Relaxed structures from a DFT study of interstitial H near the interface of orthorhombic Hf0.5Zr0.5O2(100) on amorphous Al2O3

They can include metastable forms and reference structures, such as a clean host or a free molecule. Learned potentials proposed many of the starting structures, and made any amorphous part.

A periodic cell (Al54HHf25O181Zr25, charge +1), relaxed in r2SCAN:
286
Lattice="11.3069 0 0 0.0483 11.343 0 0 0 24.4208" pbc="T T T"
O 7.112 3.96 0.031
O 6.206 1.59 0.082
O 3.618 8.186 0.102
O 7.497 8.723 0.126
O 4.489 10.778 0.089
O 1.392 3.413 0.166
O 4.695 4.482 0.216
O 8.617 6.134 0.157
O 10.072 10.097 0.369
O 8.995 2.184 0.498
O 11.127 6.464 0.516
O 1.814 10.989 0.521
Zr 6.431 11.084 0.925
Zr 4.139 6.387 1.041
Zr 1.912 1.65 1.131
Zr 8.863 4.26 1.137
Zr 11.096 8.341 1.22
Hf 5.543 3.038 1.447
Hf 1.07 5.075 1.407
Hf 3.253 9.732 1.45
Hf 9.874 0.624 1.536
Hf 7.542 7.223 1.5
O 3.789 1.82 1.8
O 8.173 10.95 1.968
O 10.647 4.044 2.07
O 1.551 8.589 2.055
O 5.926 6.172 2.227
O 9.44 7.925 2.414
O 0.411 1.139 2.492
O 2.793 5.638 2.518
O 5.093 10.206 2.462
O 7.31 3.409 2.555
O 6.068 1.212 2.695
O 3.869 7.995 2.725
O 1.629 3.394 2.779
O 8.366 5.674 2.795
O 10.591 10.258 2.835
O 0.371 6.398 3.108
O 7.099 8.535 3.123
O 2.646 10.937 3.117
O 9.393 1.753 3.221
O 4.877 3.936 3.212
Zr 4.354 0.639 3.707
Zr 8.813 9.663 3.697
Zr 11.14 2.9 3.772
Zr 2.114 7.423 3.774
Zr 6.59 5.127 3.856
Hf 7.554 1.841 4.064
Hf 3.07 4.08 4.097
Hf 9.874 6.373 4.068
Hf 5.325 8.649 4.079
Hf 0.802 10.905 4.076
O 3.173 2.017 4.621
O 0.947 8.866 4.638
O 7.703 11.107 4.624
O 9.99 4.342 4.662
O 5.437 6.606 4.7
O 0.148 1.283 5.129
O 2.41 5.815 5.124
O 9.211 8.099 5.096
O 4.686 10.384 5.113
O 6.935 3.53 5.188
O 5.799 1.299 5.371
O 1.304 3.551 5.403
O 8.082 5.845 5.402
O 3.549 8.117 5.37
O 10.351 10.381 5.402
O 8.838 2.024 5.829
O 4.344 4.279 5.843
O 11.118 6.563 5.817
O 6.612 8.839 5.84
O 2.075 11.083 5.831
Zr 1.958 1.795 6.4
Zr 8.74 4.085 6.414
Zr 4.218 6.343 6.392
Zr 11.008 8.633 6.37
Zr 6.509 10.896 6.38
Hf 10.006 0.634 6.694
Hf 5.498 2.865 6.742
Hf 0.952 5.135 6.716
Hf 7.758 7.42 6.736
Hf 3.235 9.692 6.702
O 3.792 1.698 7.299
O 10.575 3.961 7.3
O 6.069 6.284 7.281
O 1.527 8.553 7.279
O 8.341 10.819 7.297
O 0.47 1.117 7.744
O 2.716 5.645 7.715
O 7.263 3.394 7.777
O 9.521 7.973 7.787
O 5.029 10.172 7.775
O 6.152 1.122 8.042
O 8.439 5.678 8.017
O 3.856 7.931 7.977
O 10.716 10.214 7.982
O 1.614 3.383 8.055
O 9.407 1.722 8.497
O 4.897 3.97 8.491
O 0.347 6.266 8.465
O 2.698 10.778 8.498
O 7.164 8.537 8.563
Zr 4.388 0.568 9.049
Zr 6.614 5.14 9.038
Zr 2.071 7.36 9.007
Zr 8.959 9.766 9.018
Zr 11.114 2.855 9.056
Hf 5.251 8.565 9.308
Hf 0.854 10.83 9.304
Hf 7.608 1.815 9.418
Hf 3.092 4.005 9.362
Hf 9.861 6.391 9.38
O 5.35 6.529 9.827
O 3.198 1.96 9.935
O 0.908 8.804 9.91
O 10.057 4.35 9.995
O 7.705 11.107 9.988
O 0.201 1.187 10.325
O 2.428 5.72 10.253
H 7.314 8.692 10.253
O 7.012 3.547 10.365
O 9.245 8.129 10.457
O 4.777 10.294 10.487
O 8.062 5.848 10.595
O 3.512 8.062 10.644
O 10.322 10.44 10.61
O 5.734 1.331 10.74
O 1.314 3.472 10.732
O 6.763 8.787 11.054
O 8.881 1.985 11.171
O 4.367 4.231 11.225
O 11.097 6.603 11.197
O 2.135 10.912 11.183
Zr 1.89 1.555 11.548
Zr 4.121 6.274 11.638
Zr 8.641 4.101 11.669
Zr 11.059 8.753 11.659
Zr 6.514 10.904 11.742
Hf 0.815 5.052 11.902
Hf 7.954 7.3 12.085
Hf 3.406 9.533 12.113
Hf 10.022 0.605 12.191
Hf 5.338 2.756 12.233
O 5.94 6.785 12.375
O 10.47 4.092 12.653
O 2.366 5.932 12.735
O 8.45 10.659 12.707
O 3.438 1.963 12.777
O 1.516 8.533 12.786
O 0.4 1.618 12.958
O 7.102 3.388 12.996
O 5.235 9.796 13.128
O 11.123 10.348 13.112
O 6.131 0.928 13.238
O 8.363 5.654 13.182
O 9.698 8.062 13.17
O 3.837 7.71 13.425
O 9.425 1.969 13.907
O 1.377 3.876 13.897
Al 5.639 7.766 13.913
O 7.392 8.25 13.855
O 2.889 10.438 13.898
Al 10.982 2.966 13.964
O 4.426 3.798 14.131
Al 2.123 7.157 14.058
Al 8.682 9.504 14.102
Al 2.898 2.901 14.195
Al 1.212 9.919 14.202
Al 7.926 2.73 14.395
O 0.328 6.361 14.481
Al 7.701 5.718 14.833
O 5.947 6.07 14.823
Al 10.212 7.358 14.79
Al 6.408 0.341 14.875
Al 4.206 9.95 15.036
Al 4.485 5.161 15.213
O 1.599 8.428 15.29
O 7.783 10.553 15.271
Al 0.983 4.95 15.415
O 2.775 5.815 15.351
O 10.051 9.063 15.411
O 6.992 1.826 15.524
O 8.116 4.12 15.477
O 5.27 8.529 15.489
O 2.319 2.133 15.566
O 10.824 3.848 15.604
O 0.78 10.99 15.63
O 8.938 6.612 15.768
O 5.053 11.333 15.806
Al 1.632 0.927 16.525
O 3.232 9.947 16.543
Al 11.021 9.987 16.598
Al 9.407 3.953 16.712
O 4.446 4.871 16.962
Al 6.113 8.145 17.011
Al 2.214 8.642 16.962
Al 8.207 10.299 16.973
Al 7.331 1.994 17.219
O 1.177 5.238 17.23
O 9.08 2.305 17.334
O 7.85 8.625 17.334
O 6.653 6.449 17.425
O 9.806 10.891 17.449
Al 2.933 5.665 17.49
Al 4.33 11.019 17.504
O 7.275 0.29 17.742
Al 8.564 6.888 17.698
O 0.438 1.377 17.771
O 3.115 7.388 17.764
O 0.727 9.188 17.815
O 2.784 0.664 17.857
Al 5.936 4.857 17.925
O 5.346 9.435 17.92
O 6.441 3.214 17.955
O 9.012 5.08 18.01
Al 10.085 1.157 18.298
O 10.339 7.172 18.257
Al 0.225 5.872 18.601
O 5.051 0.295 19.023
Al 1.632 1.112 19.178
O 3.117 5.365 19.307
Al 0.045 8.356 19.306
Al 6.892 0.121 19.459
O 1.229 7.026 19.48
Al 5.008 9.251 19.611
O 1.679 2.869 19.741
O 5.845 4.961 19.684
O 7.987 6.823 19.715
O 10.21 2.158 19.808
O 10.867 4.772 19.802
Al 3.07 7.262 19.764
O 3.225 9.226 19.836
O 8.822 0.216 19.938
O 5.002 7.508 19.863
Al 9.05 5.15 19.97
O 0.521 11.201 19.973
O 9.823 8.92 20.137
Al 3.061 3.897 20.243
O 4.45 2.839 20.313
O 8.113 3.723 20.32
Al 6.309 6.478 20.344
O 6.827 1.631 20.371
Al 0.099 3.238 20.431
Al 6.271 3.384 20.446
O 6.447 10.027 20.351
O 2.744 0.568 20.518
Al 4.423 1.09 20.45
Al 8.61 2.009 20.639
Al 2.053 10.258 20.745
Al 10.253 10.604 20.658
O 0.82 8.959 20.973
Al 8.905 7.714 21.146
O 9.31 6.009 21.577
O 3.039 7.188 21.797
O 2.525 4.309 21.936
O 5 0.307 21.961
O 0.225 2.78 22.135
O 6.415 6.271 22.08
O 7.742 8.719 22.05
Al 6.323 10.312 22.1
O 6.212 3.527 22.266
O 8.736 2.073 22.409
O 0.466 6.363 22.439
Al 0.275 8.121 22.408
O 2.779 10.113 22.417
O 10.281 10.592 22.406
O 5.294 8.911 22.547
Al 2.129 5.915 22.636
Al 3.591 8.568 22.795
Al 1.804 2.996 22.92
O 9.871 8.005 22.907
Al 3.643 0.15 23.108
Al 6.581 7.795 23.115
Al 10.058 6.015 23.295
O 2.741 1.614 23.395
Al 7.265 2.496 23.363
Al 10.188 2.48 23.422
Al 6.048 4.985 23.392
Al 8.847 9.6 23.402
O 7.439 10.893 23.371
O 10.037 4.238 23.776
O 0.816 8.953 23.827
Al 0.249 10.693 23.81
O 11.155 1.107 24.228
O 5.92 6.692 24.335
O 2.414 5.843 24.367

A periodic cell (Al54HHf25O181Zr25, charge +1), relaxed in r2SCAN:
286
Lattice="11.3069 0 0 0.0483 11.343 0 0 0 24.4208" pbc="T T T"
O 7.113 3.961 0.034
O 6.205 1.592 0.084
O 3.618 8.186 0.104
O 7.502 8.718 0.123
O 4.492 10.776 0.09
O 1.391 3.413 0.166
O 4.696 4.482 0.219
O 8.619 6.13 0.152
O 10.077 10.093 0.372
O 8.996 2.181 0.498
O 11.13 6.46 0.514
O 1.818 10.988 0.52
Zr 6.433 11.087 0.93
Zr 4.142 6.388 1.045
Zr 1.915 1.651 1.133
Zr 8.868 4.257 1.137
Zr 11.101 8.335 1.222
Hf 5.545 3.039 1.449
Hf 1.075 5.072 1.41
Hf 9.878 0.622 1.539
Hf 7.546 7.219 1.497
Hf 3.255 9.732 1.453
O 3.793 1.818 1.802
O 8.176 10.949 1.967
O 10.652 4.042 2.072
O 1.553 8.591 2.059
O 5.932 6.166 2.225
O 9.445 7.921 2.412
O 0.417 1.134 2.492
O 2.799 5.635 2.52
O 5.096 10.207 2.465
O 7.314 3.407 2.554
O 6.073 1.211 2.696
O 3.872 7.993 2.725
O 1.635 3.391 2.78
O 8.374 5.671 2.791
O 10.59 10.26 2.845
O 0.379 6.397 3.104
O 7.102 8.537 3.11
O 2.651 10.935 3.121
O 9.399 1.755 3.22
O 4.882 3.932 3.215
Zr 4.358 0.637 3.711
Zr 8.814 9.658 3.697
Zr 11.149 2.891 3.776
Zr 2.12 7.423 3.778
Zr 6.597 5.123 3.855
Hf 7.561 1.84 4.065
Hf 3.076 4.079 4.102
Hf 9.885 6.365 4.066
Hf 5.332 8.65 4.078
Hf 0.809 10.897 4.084
O 3.179 2.014 4.626
O 0.951 8.859 4.643
O 7.719 11.111 4.624
O 10.007 4.336 4.666
O 5.447 6.609 4.697
O 0.155 1.274 5.131
O 2.418 5.815 5.125
O 9.223 8.091 5.091
O 4.694 10.385 5.119
O 6.944 3.526 5.188
O 5.805 1.299 5.372
O 1.313 3.546 5.408
O 8.095 5.83 5.387
O 3.558 8.12 5.375
O 10.362 10.371 5.418
O 8.847 2.017 5.832
O 4.353 4.28 5.844
O 11.132 6.56 5.817
O 6.629 8.843 5.81
O 2.089 11.075 5.837
Zr 1.963 1.782 6.399
Zr 8.749 4.079 6.414
Zr 4.233 6.352 6.396
Zr 11.017 8.629 6.384
Zr 6.519 10.897 6.378
Hf 9.995 0.615 6.71
Hf 5.507 2.867 6.743
Hf 0.967 5.136 6.716
Hf 7.776 7.417 6.709
Hf 3.265 9.692 6.722
O 3.796 1.707 7.309
O 10.585 3.975 7.315
O 6.087 6.265 7.266
O 1.548 8.563 7.288
O 8.334 10.816 7.309
O 0.465 1.103 7.744
O 2.735 5.646 7.711
O 7.268 3.397 7.776
O 9.538 7.945 7.773
O 5.056 10.185 7.792
O 6.159 1.133 8.043
O 8.46 5.664 8.006
O 3.908 7.941 7.993
O 10.68 10.194 8.015
O 1.62 3.373 8.055
O 9.408 1.743 8.499
O 4.906 3.974 8.498
O 0.386 6.273 8.466
O 7.186 8.515 8.468
O 2.701 10.791 8.502
Zr 6.624 5.164 9.025
Zr 2.126 7.378 8.992
Zr 4.4 0.565 9.05
Zr 11.117 2.852 9.055
Zr 8.884 9.718 9.056
Hf 3.103 3.983 9.35
Hf 9.894 6.387 9.35
Hf 5.384 8.571 9.344
Hf 0.839 10.824 9.288
Hf 7.607 1.831 9.421
O 5.367 6.532 9.849
O 0.947 8.804 9.912
O 3.208 1.957 9.951
O 10.095 4.364 10.033
O 7.707 11.126 9.988
O 2.456 5.713 10.24
O 0.207 1.182 10.319
O 7.019 3.574 10.358
O 9.331 8.13 10.434
O 4.769 10.296 10.507
O 8.08 5.896 10.572
O 10.326 10.44 10.627
O 5.747 1.328 10.731
O 1.313 3.467 10.732
O 3.518 8.041 10.675
O 6.753 8.785 11.052
O 8.887 2.002 11.175
O 4.362 4.22 11.244
O 11.098 6.604 11.207
O 2.13 10.902 11.198
Zr 1.888 1.545 11.547
Zr 3.983 6.221 11.64
Zr 11.114 8.772 11.65
Zr 8.609 4.138 11.656
H 5.955 7.721 11.675
Zr 6.527 10.835 11.719
Hf 0.728 5.008 11.902
Hf 8.083 7.411 12.011
Hf 3.392 9.524 12.117
Hf 10.02 0.606 12.179
Hf 5.332 2.711 12.234
O 5.923 6.921 12.307
O 10.412 4.093 12.705
O 2.274 5.923 12.727
O 8.459 10.645 12.705
O 3.427 1.958 12.791
O 1.538 8.533 12.799
O 0.39 1.631 12.947
O 7.096 3.37 12.987
O 8.312 5.709 13.118
O 11.145 10.359 13.116
O 6.098 0.879 13.223
O 9.743 8.083 13.167
O 5.216 9.725 13.185
O 3.833 7.623 13.436
O 7.421 8.253 13.835
O 9.423 1.938 13.935
O 1.35 3.87 13.904
Al 5.641 7.833 13.936
O 2.892 10.439 13.906
Al 10.964 2.949 13.987
O 4.405 3.824 14.119
Al 2.101 7.147 14.075
Al 8.688 9.522 14.116
Al 2.886 2.916 14.196
Al 1.216 9.933 14.216
Al 7.932 2.735 14.388
O 0.316 6.366 14.51
O 5.936 6.095 14.735
Al 7.697 5.756 14.783
Al 10.219 7.379 14.805
Al 6.4 0.345 14.87
Al 4.206 9.962 15.047
Al 4.478 5.194 15.19
O 2.756 5.814 15.346
O 1.589 8.436 15.298
O 7.775 10.56 15.277
O 8.113 4.151 15.437
Al 0.967 4.944 15.425
O 10.046 9.083 15.421
O 6.981 1.837 15.508
O 5.265 8.535 15.52
O 2.321 2.151 15.576
O 10.812 3.843 15.619
O 0.782 11.004 15.64
O 8.929 6.628 15.752
O 5.053 11.341 15.818
Al 1.635 0.943 16.531
O 3.229 9.955 16.55
Al 11.02 10.005 16.608
Al 9.381 3.971 16.699
O 4.453 4.905 16.94
Al 6.11 8.157 17.036
Al 2.208 8.651 16.968
Al 8.203 10.309 16.98
Al 7.314 1.996 17.208
O 1.175 5.234 17.235
O 9.062 2.32 17.318
O 7.848 8.636 17.345
O 6.65 6.457 17.403
Al 2.931 5.669 17.486
O 9.8 10.91 17.452
Al 4.326 11.028 17.515
O 7.269 0.299 17.746
Al 8.559 6.895 17.692
O 0.437 1.391 17.772
O 3.107 7.393 17.764
O 0.721 9.197 17.821
O 2.78 0.671 17.864
O 6.429 3.223 17.93
Al 5.936 4.867 17.914
O 5.341 9.448 17.935
O 8.991 5.089 18.002
Al 10.08 1.184 18.278
O 10.337 7.172 18.251
Al 0.222 5.873 18.601
O 5.047 0.309 19.028
Al 1.627 1.115 19.185
O 3.117 5.366 19.302
Al 0.041 8.358 19.309
Al 6.886 0.128 19.465
O 1.224 7.026 19.481
Al 5.001 9.255 19.624
O 1.67 2.873 19.743
O 5.847 4.966 19.674
O 7.98 6.828 19.712
O 10.197 2.158 19.801
O 10.854 4.771 19.793
Al 3.064 7.263 19.764
O 3.219 9.227 19.84
O 4.999 7.509 19.859
O 8.801 0.214 19.958
Al 9.04 5.154 19.966
O 0.516 11.206 19.979
O 9.82 8.923 20.134
Al 3.052 3.901 20.244
O 4.444 2.848 20.318
O 8.106 3.726 20.318
Al 6.304 6.481 20.345
O 6.814 1.642 20.371
Al 0.088 3.238 20.428
O 6.438 10.034 20.357
O 2.742 0.571 20.523
Al 4.421 1.099 20.458
Al 6.263 3.393 20.453
Al 8.598 2.009 20.64
Al 2.047 10.261 20.75
Al 10.243 10.611 20.659
O 0.817 8.958 20.973
Al 8.902 7.717 21.146
O 9.307 6.011 21.572
O 3.036 7.188 21.796
O 2.518 4.31 21.936
O 4.998 0.311 21.967
O 7.74 8.721 22.049
O 0.219 2.776 22.131
O 6.412 6.272 22.079
Al 6.321 10.316 22.106
O 6.209 3.532 22.27
O 8.731 2.075 22.408
O 0.464 6.362 22.437
Al 0.273 8.12 22.408
O 2.777 10.114 22.419
O 10.281 10.591 22.408
O 5.291 8.911 22.546
Al 2.127 5.916 22.639
Al 3.588 8.568 22.798
Al 1.798 2.994 22.918
O 9.869 8.005 22.903
Al 3.641 0.15 23.114
Al 6.581 7.796 23.115
Al 10.056 6.013 23.292
O 2.739 1.615 23.395
Al 7.263 2.499 23.366
Al 10.185 2.476 23.422
Al 6.048 4.988 23.398
Al 8.847 9.6 23.404
O 7.439 10.892 23.375
O 10.037 4.235 23.773
O 0.818 8.949 23.826
Al 0.251 10.691 23.812
O 11.156 1.105 24.228
O 5.92 6.693 24.335
O 2.416 5.844 24.369

A periodic cell (Al54HHf25O181Zr25, charge +1), relaxed in r2SCAN:
286
Lattice="11.3069 0 0 0.0483 11.343 0 0 0 24.4208" pbc="T T T"
O 7.116 3.958 0.029
O 6.208 1.589 0.078
O 8.623 6.128 0.149
O 3.622 8.184 0.098
O 7.507 8.715 0.118
O 4.494 10.774 0.084
O 1.397 3.41 0.162
O 4.699 4.48 0.211
O 10.079 10.092 0.367
O 8.998 2.179 0.492
O 11.133 6.458 0.51
O 1.819 10.986 0.516
Zr 6.434 11.084 0.923
Zr 4.144 6.385 1.038
Zr 1.916 1.647 1.128
Zr 8.869 4.256 1.133
Zr 11.101 8.334 1.216
Hf 5.547 3.036 1.443
Hf 1.076 5.07 1.404
Hf 3.256 9.729 1.446
Hf 9.878 0.62 1.533
Hf 7.548 7.216 1.493
O 3.794 1.815 1.796
O 8.176 10.946 1.962
O 10.653 4.039 2.065
O 1.553 8.588 2.054
O 5.932 6.164 2.22
O 9.446 7.919 2.409
O 0.416 1.133 2.488
O 7.314 3.405 2.55
O 2.799 5.634 2.515
O 5.096 10.204 2.457
O 6.073 1.209 2.691
O 3.871 7.991 2.719
O 1.635 3.389 2.774
O 8.373 5.67 2.788
O 10.59 10.257 2.838
O 0.378 6.393 3.103
O 7.102 8.534 3.107
O 2.649 10.934 3.113
O 9.397 1.752 3.215
O 4.881 3.93 3.208
Zr 4.356 0.636 3.703
Zr 8.814 9.656 3.691
Zr 11.147 2.892 3.769
Zr 2.118 7.422 3.772
Zr 6.596 5.122 3.85
Hf 7.56 1.838 4.059
Hf 3.075 4.078 4.094
Hf 9.882 6.365 4.063
Hf 5.33 8.648 4.071
Hf 0.806 10.898 4.076
O 3.177 2.014 4.618
O 0.95 8.859 4.639
O 7.715 11.107 4.619
O 9.999 4.335 4.658
O 5.444 6.605 4.691
O 0.151 1.276 5.126
O 2.416 5.814 5.121
O 9.218 8.091 5.09
O 4.689 10.382 5.107
O 6.941 3.525 5.183
O 5.805 1.296 5.367
O 1.31 3.548 5.4
O 8.092 5.832 5.387
O 3.555 8.117 5.366
O 10.359 10.371 5.41
O 8.843 2.015 5.827
O 4.35 4.277 5.838
O 11.126 6.559 5.815
O 6.623 8.839 5.812
O 2.082 11.079 5.827
Zr 1.959 1.788 6.393
Zr 8.746 4.077 6.409
Zr 4.229 6.346 6.386
Zr 11.011 8.628 6.378
Zr 6.518 10.894 6.371
Hf 9.995 0.616 6.703
Hf 5.502 2.864 6.737
Hf 0.964 5.135 6.712
Hf 7.77 7.415 6.713
Hf 3.247 9.692 6.703
O 3.793 1.701 7.295
O 10.585 3.967 7.298
O 6.081 6.27 7.264
O 1.538 8.559 7.282
O 8.332 10.816 7.306
O 0.466 1.104 7.739
O 2.731 5.646 7.712
O 7.267 3.39 7.769
O 9.532 7.947 7.779
O 5.04 10.181 7.769
O 6.15 1.126 8.043
O 1.622 3.378 8.049
O 8.45 5.666 8.006
O 3.888 7.936 7.975
O 10.682 10.196 8.006
O 9.408 1.735 8.494
O 4.904 3.973 8.489
O 0.374 6.267 8.465
O 7.176 8.526 8.485
O 2.696 10.785 8.494
Zr 4.386 0.57 9.045
Zr 11.119 2.854 9.046
Zr 6.622 5.15 9.027
Zr 2.109 7.371 8.999
Zr 8.894 9.718 9.049
Hf 5.341 8.581 9.283
Hf 0.837 10.825 9.289
Hf 7.608 1.82 9.408
Hf 3.1 4.007 9.351
Hf 9.882 6.382 9.358
O 5.375 6.545 9.824
O 3.206 1.968 9.936
O 0.934 8.803 9.91
O 10.07 4.347 9.995
O 7.693 11.105 9.989
O 2.454 5.728 10.249
O 0.202 1.186 10.318
O 7.026 3.557 10.352
O 9.283 8.12 10.452
O 4.785 10.305 10.481
O 8.08 5.857 10.583
O 10.323 10.434 10.621
O 5.737 1.345 10.74
O 1.319 3.478 10.725
O 3.532 8.065 10.655
O 6.721 8.799 11.074
O 8.879 1.98 11.17
O 4.384 4.245 11.228
O 11.104 6.598 11.198
O 2.135 10.915 11.182
Zr 1.89 1.558 11.538
Zr 4.095 6.277 11.633
H 6.078 8.261 11.625
Zr 8.642 4.103 11.655
Zr 11.093 8.76 11.651
Zr 6.516 10.918 11.739
Hf 0.805 5.044 11.903
Hf 8.048 7.331 12.043
Hf 3.398 9.544 12.106
Hf 10.028 0.6 12.181
Hf 5.337 2.758 12.234
O 5.944 6.896 12.334
O 10.464 4.093 12.659
O 2.358 5.934 12.731
O 8.453 10.657 12.704
O 3.437 1.965 12.772
O 1.536 8.536 12.786
O 0.403 1.622 12.95
O 7.106 3.395 12.989
O 8.361 5.675 13.15
O 5.228 9.799 13.14
O 11.136 10.351 13.114
O 6.132 0.933 13.241
O 9.732 8.068 13.166
O 3.849 7.691 13.444
O 7.42 8.247 13.839
O 9.429 1.963 13.908
O 1.378 3.875 13.892
Al 5.659 7.763 13.938
O 2.894 10.442 13.9
Al 10.981 2.962 13.963
O 4.427 3.801 14.124
Al 2.131 7.156 14.063
Al 8.691 9.512 14.104
Al 2.899 2.904 14.189
Al 1.22 9.925 14.207
Al 7.931 2.733 14.386
O 0.337 6.36 14.482
Al 7.718 5.731 14.807
O 5.956 6.066 14.782
Al 10.232 7.369 14.796
Al 6.415 0.346 14.877
Al 4.221 9.951 15.026
Al 4.491 5.164 15.204
O 2.779 5.812 15.348
O 1.595 8.429 15.291
O 7.789 10.557 15.272
Al 0.988 4.946 15.414
O 10.057 9.073 15.414
O 6.998 1.834 15.521
O 8.127 4.132 15.456
O 5.295 8.534 15.497
O 2.328 2.144 15.569
O 10.83 3.846 15.601
O 0.789 10.996 15.633
O 8.95 6.617 15.757
O 5.061 11.335 15.805
Al 1.641 0.935 16.523
O 3.246 9.939 16.534
Al 11.031 9.993 16.601
Al 9.409 3.959 16.701
O 4.46 4.88 16.952
Al 6.126 8.151 17.022
Al 2.221 8.643 16.96
Al 8.218 10.303 16.973
Al 7.336 1.995 17.217
O 1.185 5.234 17.227
O 9.085 2.311 17.324
O 7.863 8.629 17.339
O 6.663 6.451 17.409
O 9.815 10.899 17.449
Al 2.941 5.663 17.485
Al 4.337 11.016 17.501
O 7.284 0.292 17.741
Al 8.574 6.889 17.693
O 0.448 1.386 17.767
O 3.12 7.386 17.76
O 0.735 9.19 17.815
O 2.788 0.656 17.853
O 6.447 3.217 17.946
Al 5.948 4.861 17.918
O 5.354 9.438 17.924
O 9.014 5.081 18.002
Al 10.095 1.169 18.284
O 10.349 7.169 18.25
Al 0.233 5.869 18.597
O 5.057 0.298 19.018
Al 1.64 1.109 19.176
O 3.125 5.362 19.301
Al 0.053 8.354 19.305
Al 6.897 0.121 19.458
O 1.236 7.023 19.477
Al 5.011 9.25 19.614
O 1.683 2.867 19.738
O 5.855 4.963 19.677
O 7.993 6.823 19.709
O 10.211 2.152 19.802
O 10.87 4.767 19.793
Al 3.075 7.259 19.761
O 3.229 9.223 19.833
O 8.816 0.21 19.948
O 5.009 7.506 19.857
Al 9.055 5.148 19.965
O 0.526 11.2 19.97
O 9.83 8.918 20.131
Al 3.065 3.895 20.24
O 4.455 2.841 20.31
O 8.119 3.72 20.314
Al 6.316 6.478 20.341
Al 4.431 1.091 20.448
O 6.827 1.633 20.366
Al 0.102 3.233 20.426
Al 6.275 3.385 20.444
O 6.448 10.027 20.35
O 2.752 0.565 20.514
Al 8.611 2.004 20.637
Al 2.058 10.256 20.743
Al 10.255 10.604 20.654
O 0.827 8.956 20.969
Al 8.912 7.713 21.142
O 9.316 6.007 21.57
O 3.045 7.184 21.793
O 2.528 4.306 21.933
O 5.006 0.306 21.959
O 7.748 8.717 22.044
O 0.228 2.775 22.129
O 6.423 6.269 22.076
Al 6.329 10.311 22.099
O 6.218 3.527 22.263
O 8.739 2.07 22.405
O 0.471 6.36 22.433
Al 0.281 8.118 22.404
O 2.785 10.11 22.413
O 10.288 10.588 22.403
O 5.299 8.908 22.543
Al 2.134 5.913 22.633
Al 3.596 8.566 22.792
Al 1.807 2.992 22.915
O 9.876 8.002 22.9
Al 3.648 0.148 23.105
Al 6.588 7.793 23.11
Al 10.063 6.01 23.289
O 2.745 1.611 23.39
Al 7.27 2.494 23.362
Al 10.192 2.475 23.417
Al 6.053 4.984 23.39
Al 8.852 9.597 23.399
O 7.445 10.889 23.37
O 10.042 4.233 23.77
O 0.822 8.948 23.823
Al 0.255 10.689 23.807
O 11.159 1.104 24.225
O 5.923 6.69 24.33
O 2.419 5.841 24.364
